Calculated properties

* BPSG oxide with atomic ratios B/Si = 3/14 and P/Si = 2/14 (simulation cell Si28B6P4O75), reaction B-O + H2O → B-OH + H-O of one molecule with one B-O bond, one typical site, d(B–O) = 1.35 Å, ∠B–O–Si = 142°, attacked B coordination 3 O, leaving O coordination 1 B + 1 Si: rev-vdW-DF2 on r²SCAN+rVV10 geometries (remark: barely checked against measurements; the glass is a bond-switching model; probably about 0.2 eV too low, to judge by coupled cluster on molecules) reaction barrier measured from the free molecule and the empty glass 0.73 eV, reaction barrier measured from the molecule's most stable state beside the bond 1.18 eV
* NH2/NH-terminated amorphous Si3N4 (4.3 NH2/nm², 4.3 NH/nm²), reaction N-H* + HfCl4 → N-HfCl3* + HCl at a full inhibitor layer of HCOOH (bound by HCOOH + NH2* → CHO2* + NH3; 4.3 per nm²), less one molecule per cell,, 1.16 nm² of surface per supercell: r²SCAN+rVV10 (remark: not checked against measurements; its edge-sharing tetrahedra may be unusually reactive; one patch of a glass that a learned potential made; the slab has a lower form) apparent activation energy relative to the separated reactants -0.03 eV, reaction barrier from the adsorbed state 1.55 eV, ΔETS, inhibited minus uninhibited surface, each at its best site 1.26 eV, energy change of reaction from isolated reactants to adsorbed products -0.18 eV, overall reaction energy, separated reactants to separated products 0.31 eV
* a-Al2O3 with a surface OH coverage of 7.2 per nm², reaction O-H* + MoCl5 → O-MoCl4* + HCl at a full inhibitor layer of bis(dimethylamino)dimethylsilane (bound by SiMe2(NMe2)2 + H* → SiC4H12N* + C2H7N; 1.8 per nm²), less one molecule per cell,, 1.11 nm² of surface per supercell: optB88-vdW//r²SCAN+rVV10 (remark: not checked against measurements; one patch of a glass that a learned potential made; the slab has a lower form) apparent activation energy relative to the separated reactants -1.24 eV, reaction barrier from the adsorbed state 0.50 eV, ΔETS, inhibited minus uninhibited surface, each at its best site -0.01 eV, energy change of reaction from isolated reactants to adsorbed products -2.09 eV, overall reaction energy, separated reactants to separated products -1.58 eV
* a-SiO2 with a surface OH coverage of 4.1 per nm², reaction O-H* + Ru(EtCp)2 → O-Ru(EtCp)* + EtCpH (Ru(EtCp)2 = bis(ethylcyclopentadienyl)ruthenium) at a full inhibitor layer of pivalic acid (bound by tBuCOOH + OH* → C5H9O2* + H2O; 2.8 per nm²), less one molecule per cell,, 1.45 nm² of surface per supercell: ωB97M-V//r²SCAN+rVV10 (remark: not checked against measurements; an unconfirmed saddle; one patch of a glass that a learned potential made; the slab has a lower form) apparent activation energy relative to the separated reactants 1.25 eV, reaction barrier from the adsorbed state 2.33 eV
* clean (111) surface of copper, reaction SiH3(NiPr2) → C6H16NSi* + H* (by C-H scission; SiH3(NiPr2) = (diisopropylamino)silane) at a full inhibitor layer of aniline (bound by aniline → C6H6N* + ½ H2; 5.4 per nm²), less one molecule per cell,, 1.48 nm² of surface per supercell: r²SCAN+rVV10 (remark: not checked against measurements) apparent activation energy relative to the separated reactants 2.16 eV, reaction barrier from the adsorbed state 2.55 eV, ΔETS, inhibited minus uninhibited surface, each at its best site 2.31 eV, energy change of reaction from isolated reactants to adsorbed products 1.86 eV
* bare TiN(100), reaction Hf(NMe2)4 → C8H23HfN4* + H* (by C-H scission, on the surface's metal atoms; Hf(NMe2)4 = tetrakis(dimethylamido)hafnium) at a full inhibitor layer of butanethiol (bound by BuSH → C4H9S* + ½ H2; 5.6 per nm²), 1.78 nm² cell: optB88-vdW//r²SCAN+rVV10 (remark: not checked against measurements; from a constrained structure, not a true saddle; the inhibitors move aside, over an unknown barrier; the reference layer relaxed to a lower form) apparent activation energy relative to the separated reactants 4.89 eV, ΔETS, inhibited minus uninhibited surface, each at its best site 6.67 eV
* amorphous TiO2 network, reaction Ti-O + H2 → Ti-H + H-O of one molecule with one Ti-O bond, one typical reaction site, bond length 2.22 Å, first shell of the attacked Ti: 6 O, of the leaving O: 4 Ti at 101°, 109° and 141° to the bond: r²SCAN+rVV10 (remark: barely checked against measurements; a learned potential made the glass; other bonds change too; probably about 0.2 eV too low, to judge by coupled cluster on molecules; the search is unsure in glasses with a metal; reducing the cations instead may be far more favourable; includes a lasting rearrangement of the glass) reaction barrier measured from the free molecule and the empty glass 2.01 eV
* hydroxylated monoclinic ZrO2(-111), with 4.5 bridging OH per nm², reaction O-H* + Ru(EtCp)2 → O-Ru(EtCp)* + EtCpH (Ru(EtCp)2 = bis(ethylcyclopentadienyl)ruthenium) at a full inhibitor layer of acetylacetone (enol) (bound by Hacac + OH* → C5H7O2* + H2O; 3.0 per nm²), 1.33 nm² cell: optB88-vdW//r²SCAN+rVV10 (remark: not checked against measurements; from a constrained structure, not a true saddle) apparent activation energy relative to the separated reactants 4.54 eV, reaction barrier from the adsorbed state 5.42 eV, ΔETS, inhibited minus uninhibited surface, each at its best site 4.01 eV
* Si36N22C28H54 model of a-SiCN:H at 39 at% H, reaction Si-H + H2 → Si-H + H2 of one molecule with one Si-H bond, local environment of one 1.46 Å bond selected for low product-state energy: target Si linked to 1 H and 3 N, outgoing H to 1 Si: r²SCAN+rVV10 (remark: barely checked against measurements; the glass is a bond-switching model; other bonds change too; probably about 0.2 eV too low, to judge by coupled cluster on molecules) reaction barrier measured from the free molecule and the empty glass 2.97 eV, reaction barrier measured from the molecule's most stable state beside the bond 2.99 eV
* clean (0001) surface of ruthenium, reaction Ru(EtCp)(dmpd) → C14H19Ru* + H* (by C-H scission; Ru(EtCp)(dmpd) = (2,4-dimethylpentadienyl)(ethylcyclopentadienyl)ruthenium) at a full inhibitor layer of pyridine (bound by pyridine → pyridine*; 2.5 per nm²), 1.57 nm² of surface per supercell: optB88-vdW//r²SCAN+rVV10 (remark: not checked against measurements) apparent activation energy relative to the separated reactants 1.28 eV, reaction barrier from the adsorbed state 2.27 eV, ΔETS, inhibited minus uninhibited surface, each at its best site 2.33 eV, energy change of reaction from isolated reactants to adsorbed products 0.72 eV
* clean (110) surface of tungsten, reaction HfCp(NMe2)3 → Hf(C5H5)(NMe2)2* + NMe2* (HfCp(NMe2)3 = (cyclopentadienyl)tris(dimethylamido)hafnium) at a full inhibitor layer of trimethylamine (bound by NMe3 → C3H8N* + ½ H2; 3.4 per nm²), 1.48 nm² of surface per supercell: r²SCAN+rVV10 (remark: not checked against measurements; from a constrained structure, not a true saddle) apparent activation energy relative to the separated reactants 3.22 eV, reaction barrier from the adsorbed state 4.00 eV, ΔETS, inhibited minus uninhibited surface, each at its best site 6.19 eV
* bare Mo(110), reaction [C4H9O3P]H* + Mo(NtBu)2(NMe2)2 → [C4H9O3P]Mo(NtBu)2(NMe2)* + HNMe2 (Mo(NtBu)2(NMe2)2 = bis(tert-butylimido)bis(dimethylamido)molybdenum) at a full inhibitor layer of butylphosphonic acid (bound by BuPO3H2 → PC4H10O3* + ½ H2; 5.9 per nm²), less one molecule per cell,, 1.54 nm² cell: r²SCAN+rVV10 (remark: not checked against measurements; from a constrained structure, not a true saddle; the reference layer relaxed to a lower form) apparent activation energy relative to the separated reactants 4.06 eV, reaction barrier from the adsorbed state 4.73 eV
* amorphous HfO2 with 6.7 OH per nm², reaction O-H* + Hf(NEtMe)4 → O-Hf(NEtMe)3* + HNEtMe (Hf(NEtMe)4 = tetrakis(ethylmethylamido)hafnium) at a full inhibitor layer of acetylacetone (enol) (bound by Hacac + OH* → C5H7O2* + H2O; 3.3 per nm²), less one molecule per cell,, 1.19 nm² cell: r²SCAN+rVV10 (remark: not checked against measurements; one patch of a glass that a learned potential made) apparent activation energy relative to the separated reactants 0.58 eV, ΔETS, inhibited minus uninhibited surface, each at its best site 2.74 eV, energy change of reaction from isolated reactants to adsorbed products 0.57 eV, overall reaction energy, separated reactants to separated products 1.03 eV
* bare Co(0001), reaction MoCl5 → MoCl5* (between the inhibitors) at a full inhibitor layer of acetic acid (bound by AcOH → C2H3O2* + ½ H2; 6.8 per nm²), less one molecule per cell,, 1.47 nm² cell: optB88-vdW//r²SCAN+rVV10 (remark: not checked against measurements; the inhibitors move aside, over an unknown barrier; the top may be a constrained point on the way into the layer) apparent activation energy relative to the separated reactants -1.54 eV
* bare Pt(111), reaction RuO4 → RuO3* + O* (dissociative adsorption), 1.07 nm² cell: RPBE//r²SCAN+rVV10 (remark: r2SCAN+rVV10 missed its lab check on barriers; its electronic state is in doubt) TS energy vs. separated reactants 0.40 eV, barrier for the reverse reaction 0.48 eV
* amorphous SiOCN (hydrogen content 11 at.%, cell composition Si40O40N18C10H14), reaction Si-O + H2O → Si-OH + H-O of one molecule with one Si-O bond, arithmetic mean across 3 typical bonds: r²SCAN on r²SCAN+rVV10 geometries (remark: barely checked against measurements; the glass is a bond-switching model; probably about 0.2 eV too low, to judge by coupled cluster on molecules; at some sites the attacked bond doesn't fully break) reaction barrier measured from the free molecule and the empty glass 1.67 eV, reaction barrier measured from the molecule's most stable state beside the bond 2.13 eV
* Cu2O(100) with 5.6 bridging OH per nm² (a model of copper's native oxide), reaction Ru(tmm)(CO)3 → Ru(tmm)(CO)2* + CO (Ru(tmm)(CO)3 = tricarbonyl(trimethylenemethane)ruthenium) at a full inhibitor layer of (dimethylamino)trimethylsilane (bound by SiMe3(NMe2) + H* → SiC3H9* + C2H7N; 2.8 per nm²), 1.43 nm² cell: r²SCAN+rVV10 (remark: not checked against measurements; from a constrained structure, not a true saddle) apparent activation energy relative to the separated reactants 3.34 eV, reaction barrier from the adsorbed state 3.67 eV, ΔETS, inhibited minus uninhibited surface, each at its best site 2.88 eV